- IGZO in R3m, Hf substitutional on Zn (Hf(Zn)), ordered structure, +2 charge state, defect concentration 1×10²⁰ cm⁻³, electron-phonon scattering neglected: HSE06 (partly with r2SCAN force constants) + T-matrix and Boltzmann transport (remark: the same calculation in r2SCAN missed its lab check on dopants that give free carriers; the defect's scattering is probably a little low; the real, disordered material conducts heat much less well) mean inverse phonon lifetime at 0.5 THz from defect-induced force-constant changes alone 0.011 ns⁻¹, mean inverse phonon lifetime at 1 THz from defect-induced force-constant changes alone 0.15 ns⁻¹, mean inverse phonon lifetime at 1.5 THz from defect-induced force-constant changes alone 0.95 ns⁻¹, mean inverse phonon lifetime at 2 THz from defect-induced force-constant changes alone 5.9 ns⁻¹, mean inverse phonon lifetime at 3 THz from defect-induced force-constant changes alone 42 ns⁻¹, mean inverse phonon lifetime at 4 THz from defect-induced force-constant changes alone 30 ns⁻¹
- aqueous oxidation of the Ge-Ge bond of GeH(GeH3)(SiH3)-GeH3 (a cluster model of SiGe) by peracetic acid, extra explicit H2O: 3, etchant: 1 mol/L, mechanism: one-step oxidation: PBE0-D3(BJ)/SMD//B3LYP-D4 (remark: this method missed its lab check) G_rel of the reactant complex (RC) at 25 °C, with the infinitely separated reactants set to zero 21.0 kJ/mol, Gibbs energy of the transition state relative to the separated reactants (2 Ge-O bonds form, Ge-Ge breaks and O-O breaks, 25 °C) 133.3 kJ/mol, Gibbs energy ΔG of the post-reactive complex relative to the reactants at infinite separation (25 °C) -306.2 kJ/mol
- amorphous In-Ga-Zn-O (In:Ga:Zn = 4:1:1), Ga atom (bonded to 4 O; to 5 O without the defect; 1.70 Å from the defect) at an O vacancy (charge 0; the missing O was bonded to 2 In and 2 Ga; nearest metals Ga at 1.5 Å, Ga at 1.7 Å, In at 2.3 Å, In at 2.4 Å and Ga at 3.4 Å): LAK on r2SCAN geometries (remark: such values missed their lab check; a learned potential made the glass; the structure isn't a minimum in HSE06) ⁷¹Ga quadrupolar coupling constant C_Q 13.8 MHz
- p(2×2) asymmetric-dimer reconstruction of clean Si(100), O atom (in C5O5W; bonded to C; O-C 1.15 Å; one of 3 alike) of reacted W(CO)6 (split into C5O5W (on Si) and CO (on Si)), surface concentration Γ = 0.85 nm⁻²: r2SCAN ΔSCF on r2SCAN+rVV10 geometries (remark: its lab check passed, but had no case like this; other products may be lower) O 1s XPS binding energy referred to the vacuum level of the surface before adsorption and calibrated to a single measured peak 538.24 eV
- (0001) face of ruthenium with 25% of its hcp hollows filled by oxygen in a 2×2 superstructure, Cl atom (in Cl3Ti; bonded to Ti, and to Ru of the surface; one of 2 alike) of the adsorbed product of the step TiCl4 → TiCl3* + Cl*, surface concentration Γ = 0.99 nm⁻²: PBEsol ΔSCF on r2SCAN+rVV10 geometries (remark: its lab check passed, but had no case like this; the product may have lower forms) binding energy E_b of the chlorine 2p3/2 level with respect to the Fermi energy after calibration to one experimental line 198.27 eV
- Mg(NH2) + Cl⁻ channel of DEA to gaseous MgCl(NH2): r2SCAN-D4//ωB97X-D3(BJ) (remark: not checked against measurements) 0 K thermochemical limit for the reaction 1.22 eV
- gallium-doped Si3Ge (P-4m2) containing 7.5×10²⁰ cm⁻³ of substitutional Ga_Si (2.08% of that sublattice), ordered alloy, periodic array of neutral dopants, site beside 2 Si and 2 Ge, at the undoped r2SCAN lattice, site symmetry mm2, no spin-orbit coupling: DFT-r2SCAN (remark: not checked against measurements; another form is close in energy, and other methods may prefer it) ΔE_V on doping (host-core aligned) 0.111 eV, retained spectral weight at the valence band maximum (VBM) 96 %, Ga character at the top of the valence band 3.6 %, dopant-induced CB edge shift (host-core reference) 0.060 eV, spectral weight retained by the conduction band edge 98 %, gallium character of the conduction band edge 1.1 %
- decomposition of adsorbed CHCHCHCHCH to adsorbed CHCHCH and adsorbed C2H2 on Ni/Si-terminated NiSi(111): harmonic transition-state theory on optB88-vdW//rev-vdW-DF2 (remark: the same calculation in rev-vdW-DF2 missed its lab check on barriers) log10(k_f/s⁻¹) at 200 °C 4.4, log10(k_f/s⁻¹) at 300 °C 6.0, log10(k_f/s⁻¹) at 400 °C 7.1, log10 of the reverse rate constant in s⁻¹ at 300 °C, per site at unit coverages -0.1